DFT results

1. TaMoN2 (space group Cmc2_1, orthorhombic): DFT (PBEsol) density 12.29 g/cm³, mean nearest-neighbour distance 2.175 Å, unit-cell parameter a 5.681 Å, cell length b 5.776 Å, c-axis lattice parameter 5.020 Å, avg. NN distance at the Mo site (6 neighbors) 2.197 Å
2. VZn (space group P2_1/m, monoclinic): DFT (PBEsol) density 7.357 g/cm³, mean nearest-neighbour distance 2.533 Å, unit-cell parameter a 2.579 Å, cell length b 4.243 Å, c-axis lattice parameter 4.804 Å, angle between the a and c axes of the conventional cell 92.81 deg